DFT results

Calculations on a V_N–F complex near the Si3N4/polar Al0.25Ga0.75N interface (1.2 Å inside a-Si3N4, from interface 1, the metal face (0001) of Al0.25Ga0.75N against Si3N4) with r2SCAN (remark: one site in one model; not checked against measurements) yield an E_b (>0 bound) vs. interstitial F at 4.7 Å in a-Si3N4, E_F = E_VBM(Al0.25Ga0.75N) of 4.04 eV, a binding energy of F relative to an interstitial F 4.7 Å into the amorphous Si3N4, E_F at the Al0.25Ga0.75N midgap (positive = bound) of 1.97 eV and a F passivation (binding) energy vs. interstitial F at 4.7 Å depth in amorphous Si3N4, E_C − E_F = 0 in Al0.25Ga0.75N, positive if bound of 0.16 eV.